First-principles data

| Formula | Case | Theory | Remark | Carbon–hydrogen bond length in the adsorbate [Å] |
|---|---|---|---|---|
| MoH2(EtCp)2 adsorbed on Mo(110) precovered with 9.1 NH per nm² | supercell area of 1.75 nm² | rev-vdW-DF2 | the layer rearranges into a higher form than its reference, and a lower one may exist; an adsorbate's ring lies on the surface, and has nearly left its metal; the layer has a lower arrangement that the search missed | 1.16 |